{"compound": "bulk ZnCl2", "space_group": "Pna21", "system": "etch reaction ZnCl2(s) + CO(g) → ZnCl2(CO)(g)", "method": "ωB97M-V//r2SCAN+rVV10", "remark": "only r2SCAN+rVV10 has a lab check's verdict", "overall reaction energy per atom removed [eV]": 1.42}
{"compound": "homogeneous gas reaction MoOF4 + SiH4 → Mo(SiH3)(OH)F4 (addition route)", "method": "ωB97M-V//ωB97X-D3(BJ)", "Eckart tunneling factor at the highest transition state (100 °C)": 5.4, "Eckart tunneling factor at the highest transition state (200 °C)": 2.5, "Eckart tunneling factor at the highest transition state (300 °C)": 1.8, "Eckart tunneling factor at the highest transition state (400 °C)": 1.5}
{"compound": "hydroxylated monoclinic HfO2(001), with 7.6 bridging OH per nm²", "system": "etch step *Hf + *OH + HF(g) + H2O(g) → *Hf-F + H2O(g) + H2O(g) (HF turning OH into H2O, with H2O as the proton's relay), simulation cell with a 1.06 nm² cross-section parallel to the surface", "method": "RPBE//r2SCAN+rVV10", "remark": "not checked against measurements; a better way to the gas may need less", "desorption energy of both gaseous products [eV]": 0.61}
{"compound": "non-crystalline In–Ga–Zn oxide with [In]:[Ga]:[Zn] = 2:1:1", "system": "O atom (bonded to 2 Ga and 2 Zn; 3.26 Å from the defect) at interstitial H (charge -1; as a hydroxyl; nearest metals Zn at 2.4 Å, Zn at 2.5 Å, In at 2.6 Å, In at 2.8 Å and In at 3.0 Å)", "method": "r2SCAN", "remark": "such values missed their lab check; a learned potential made the glass; metals trap two of the electrons, and in HSE06 such forms are almost never as stable as charge +1", "quadrupole coupling C_Q of ¹⁷O [MHz]": 1.99, "field-gradient asymmetry η": 0.61}
{"compound": "the gas-phase dissociative electron attachment e⁻ + ZnFI → ZnF + I⁻", "method": "r2SCAN-D4//ωB97X-D3(BJ)", "remark": "not checked against measurements", "thermochemical threshold energy at 0 K [eV]": 0.23}
{"compound": "wurtzite ZnO", "space_group": "P6_3mc", "system": "Li-on-Zn substitution paired with a vacant O site (Li_Zn–Va_O), charge -1, atom: Li with 3 O at 1.90 to 1.91 Å, part of the defect", "method": "r2SCAN", "remark": "the vacancy's electrons may be shared out unevenly", "Bader charge of Li (ground state) [e]": 0.85}
{"compound": "SiGe", "space_group": "F-43m", "system": "recoiling Ge atom, bonded to 4 Si, 144-atom cell at 0 K, kicked about 3° off [-1-1-1], 3° from pointing at a bonded neighbour, on a line that passes 0.1 Å from the Si atom 2.4 Å ahead", "method": "r2SCAN molecular dynamics", "remark": "not checked against measurements; from the kinematics of one head-on collision with a free atom", "minimum H ion energy to give the threshold recoil (for any lasting damage) [eV]": 211, "minimum He ion energy to give the threshold recoil (for any lasting damage) [eV]": 57.6, "minimum B ion energy to give the threshold recoil (for any lasting damage) [eV]": 25.3, "minimum F ion energy to give the threshold recoil (for any lasting damage) [eV]": 17.3, "minimum Ar ion energy to give the threshold recoil (for any lasting damage) [eV]": 12.4, "minimum As ion energy to give the threshold recoil (for any lasting damage) [eV]": 11.4}
{"compound": "Nb at the Σ9 (221)[1-10] symmetric tilt grain boundary in bcc Mo", "system": "one solute atom per 0.89 nm²", "method": "r2SCAN", "remark": "only its sign was checked against measurements", "Rice-Wang change in the work of separation per solute atom (negative if embrittling) (solute at its most stable site on either fracture surface) [eV]": 0.30, "change in the work of separation per area (solute at its most stable site on either fracture surface) [J/m²]": 0.05}
{"compound": "one Al atom on a free-standing h-BN monolayer with a four-atom vacancy (one B atom plus its three nearest neighbors removed)", "method": "rev-vdW-DF2 on r2SCAN+rVV10 geometries", "remark": "not checked against measurements", "barrier to pass through the sheet from where it lands [eV]": 2.01}
{"compound": "Ru(0001) (clean surface)", "system": "MoO2Cl2 adsorbed on a full inhibitor layer of trimethoxy(propyl)silane (bound by Si(nPr)(OMe)3 → SiC6H15O3* + ½ H2; 1.9 per nm²), less one molecule per cell,, cell footprint 1.57 nm²", "method": "rev-vdW-DF2//r2SCAN+rVV10", "remark": "not checked against measurements", "molecular adsorption energy (negative if bound) [eV]": -2.89}
{"compound": "SiO2(101) surface in the α-cristobalite phase with a silanol number of 4.9 OH/nm² (single silanols)", "system": "etch step (*O)3Si(CF3) + HF(g) → (*O)2SiF(CF3) + *OH (HF breaking the Si-O back bond), computational cell spanning 1.63 nm² in the surface plane", "method": "transition-state theory on rev-vdW-DF2//r2SCAN+rVV10", "remark": "r2SCAN+rVV10 missed its lab check on barriers", "log10 of the rate of crossing the barrier in s⁻¹ (from the gas at 1 Torr, per free site, 25 °C)": -12.5, "log10 of the rate of crossing the barrier in s⁻¹ (from the gas at 1 Torr, per free site, 250 °C)": -6.2, "log10 of the rate of crossing the barrier in s⁻¹ (from the gas at 1 Torr, per free site, 600 °C)": -2.7, "log10 of the rate constant of crossing the barrier in s⁻¹ (from the adsorbed state, 25 °C)": -9.5, "log10 of the rate constant of crossing the barrier in s⁻¹ (from the adsorbed state, 250 °C)": -0.2, "log10 of the rate constant of crossing the barrier in s⁻¹ (from the adsorbed state, 600 °C)": 4.7}
{"compound": "an O vacancy in amorphous In-Ga oxide (In:Ga = 1:5)", "system": "180-atom sample no. 1, Fermi level at the conduction band minimum, against ½O2", "method": "DD-PBE0", "remark": "a learned potential made the glass; not checked against measurements", "formation energy at the most stable site (charge +2) [eV]": 3.93, "formation energy at the most stable site (charge 0) [eV]": 3.09}
{"compound": "3R-MoS2", "system": "Hf-on-Mo substitution (Hf_Mo), optimal growth conditions for doping, Hf at -2.44 eV and Mo at 0 eV on a chemical-potential scale where the pure elements are 0", "method": "r2SCAN+rVV10 with HSE06 band edges", "remark": "not checked against measurements", "formation energy with Fermi level at valence band top (charge -1) [eV]": 2.02, "formation energy with Fermi level at valence band top (charge -2) [eV]": 2.75, "formation energy with Fermi level in mid gap [eV]": 1.30}
{"compound": "gaseous AuF3⁻", "system": "doublet, anion of: gold trifluoride", "method": "ωB97X-D3(BJ)", "shortest Au-F distance (center to ligand) [Å]": 1.980, "longest Au-F distance (center to ligand) [Å]": 2.073, "smallest F-Au-F angle [degrees]": 96, "largest F-Au-F angle [degrees]": 168}
{"compound": "amorphous In-Ga-Zn oxide (In:Ga:Zn = 1:2:1)", "system": "O atom (bonded to 2 In and 1 Ga; 2.86 Å from the defect) at an O vacancy (charge +2; the missing O was bonded to 1 In, 1 Ga and 1 Zn; nearest metals Zn at 2.1 Å, Ga at 2.7 Å, In at 2.9 Å, Zn at 3.4 Å and Ga at 3.5 Å)", "method": "r2SCAN", "remark": "not checked against measurements; a learned potential made the glass; includes a lasting rearrangement of the glass; without the cell's charged background, about 0.2 eV higher per unit of positive charge; with the core hole its sign may differ", "initial-state O 1s binding-energy shift (relative to its element's mean in the defect-free film) [eV]": 0.04, "initial-state O 1s binding-energy shift (relative to the same atom without the defect) [eV]": 0.12}
{"compound": "W(110) (clean surface)", "system": "reaction Mo(C6H6)2 → C12H11Mo* + H* (by C-H scission) at a full inhibitor layer of bis(dimethylamino)dimethylsilane (bound by SiMe2(NMe2)2 → SiC4H12N* + C2H6N*; 1.3 per nm²), in-plane cell area 1.48 nm², pressure of the gas 10 Pa", "method": "transition-state theory on r2SCAN+rVV10", "remark": "not checked against measurements; the inhibitors move aside, over an unknown barrier; with estimated vibrations", "Arrhenius activation energy of the reaction from the adsorbed state (250 °C) [eV]": 0.76, "log10 of the prefactor of the reaction from the adsorbed state in s⁻¹ (250 °C)": 11.9, "log10 of the rate constant of the reaction from the adsorbed state in s⁻¹ (250 °C)": 4.6, "log10 of the reverse rate constant in s⁻¹ (250 °C)": 7.3}